Calculated properties

Calculations on Ba₆Cu₂Sn₇ [C2/m, No. 12] with r2SCAN yield a ΔHf of -0.6 eV atom⁻¹.
Calculations on RbCaBr₂F [P4/mmm, No. 123] with r2SCAN+rVV10 yield a ΔHf of -2.7 eV atom⁻¹.